First-principles data

Q: What does r²SCAN give for a P antisite on the In site paired with Mg on the In site in InP (charge -1, C1 symmetry, atom: the defect's P, with 3 P as neighbours) (remark: further local modes may be missing)?
A: The highest single-atom vibrational wavenumber with all other atoms frozen is 327 cm⁻¹, the Einstein wavenumber along the intermediate principal axis (all other atoms fixed) is 311 cm⁻¹ and the Einstein wavenumber along the softest principal axis (all other atoms fixed) is 228 cm⁻¹.

Task: estimate the RPBE at r2SCAN's lattice result for substitutional S paired with substitutional S in cubic diamond (C) (charge -2, Cs symmetry, atom: the defect's S, with 7 C and 1 S as neighbours).
Answer: highest single-atom vibrational wavenumber in a 96-site cell with one k-point and all other atoms frozen 775 cm⁻¹

Q: What does r²SCAN give for P on N's site next to S on N's site in wurtzite GaN (P63mc) (charge +1, C1 symmetry, atom: the defect's P, with 4 Ga as neighbours)?
A: The highest single-atom vibrational wavenumber with all other atoms frozen is 459 cm⁻¹, the Einstein wavenumber along the intermediate principal axis (all other atoms fixed) is 445 cm⁻¹ and the Einstein wavenumber along the softest principal axis (all other atoms fixed) is 425 cm⁻¹.

Task: estimate the r²SCAN result for a N interstitial paired with a H interstitial in AlN (charge +1, C1 symmetry, atom: the defect's H, with 1 N as neighbours).
Answer: highest single-atom vibrational wavenumber with all other atoms frozen 3075 cm⁻¹, Einstein wavenumber along the intermediate principal axis (all other atoms fixed) 1474 cm⁻¹ and Einstein wavenumber along the softest principal axis (all other atoms fixed) 1047 cm⁻¹

Q: What does r²SCAN give for a H interstitial paired with a vacancy on the Zn sublattice in ZnTe (charge -1, C3v symmetry, atom: the defect's H, with 1 Te as neighbours)?
A: The highest single-atom vibrational wavenumber with all other atoms frozen is 2005 cm⁻¹, the Einstein wavenumber along the intermediate principal axis (all other atoms fixed) is 380 cm⁻¹ and the Einstein wavenumber along the softest principal axis (all other atoms fixed) is 379 cm⁻¹.

Q: What does r²SCAN give for N on O's site next to N on O's site in rutile SnO2 (P42/mnm) (charge -1, Cs but nearly C2h symmetry, atom: the defect's N with the shorter distance to its nearest Sn, with 3 Sn as neighbours)?
A: The highest single-atom vibrational wavenumber with all other atoms frozen is 794 cm⁻¹, the Einstein wavenumber along the intermediate principal axis (all other atoms fixed) is 641 cm⁻¹ and the Einstein wavenumber along the softest principal axis (all other atoms fixed) is 283 cm⁻¹.

Q: What does RPBE give for C on B's site next to Si on B's site in h-BN (P63/mmc) (at the measured lattice, charge +1, C1 symmetry, atom: the defect's C, with 3 N as neighbours)?
A: The highest single-atom vibrational wavenumber with all other atoms frozen is 1242 cm⁻¹.

Task: estimate the r²SCAN result for Al on Zr's site next to C on O's site in monoclinic ZrO2 (P21/c) (charge +1, at a 3-fold site of O, C1 symmetry, atom: the defect's Al, with 4 O and 1 C as neighbours).
Answer: highest single-atom vibrational wavenumber with all other atoms frozen 536 cm⁻¹, Einstein wavenumber along the intermediate principal axis (all other atoms fixed) 435 cm⁻¹ and Einstein wavenumber along the softest principal axis (all other atoms fixed) 381 cm⁻¹

Task: estimate the r²SCAN result for N on P's site next to interstitial H in zinc-blende GaP (F-43m) (charge +1, C3v symmetry, atom: the defect's N, with 1 H and 3 Ga as neighbours).
Answer: highest single-atom vibrational wavenumber with all other atoms frozen 923 cm⁻¹, Einstein wavenumber along the intermediate principal axis (all other atoms fixed) 486 cm⁻¹ and Einstein wavenumber along the softest principal axis (all other atoms fixed) 486 cm⁻¹

Q: What does r²SCAN give for Na on Cd's site next to interstitial H in zinc-blende CdTe (F-43m) (charge 0, C3v symmetry, atom: the defect's H, with 1 Te as neighbours)?
A: The highest single-atom vibrational wavenumber with all other atoms frozen is 2075 cm⁻¹, the Einstein wavenumber along the intermediate principal axis (all other atoms fixed) is 377 cm⁻¹ and the Einstein wavenumber along the softest principal axis (all other atoms fixed) is 375 cm⁻¹.

Task: estimate the PBEsol at r2SCAN's lattice result for S on C's site next to interstitial F in 4H-SiC (P63mc) (4H polytype, charge 0, Cs symmetry, atom: the defect's F, with 3 Si, 1 S and 4 C as neighbours).
Answer: highest single-atom vibrational wavenumber with all other atoms frozen 450 cm⁻¹

Task: estimate the r²SCAN result for a Li interstitial paired with a Ga antisite on the As site in GaAs (charge 0, Cs but nearly C3v symmetry, atom: the defect's Li, with 7 Ga and 3 As as neighbours) (remark: a nearby empty level may soften the modes too much).
Answer: highest single-atom vibrational wavenumber with all other atoms frozen 381 cm⁻¹, Einstein wavenumber along the intermediate principal axis (all other atoms fixed) 347 cm⁻¹ and Einstein wavenumber along the softest principal axis (all other atoms fixed) 342 cm⁻¹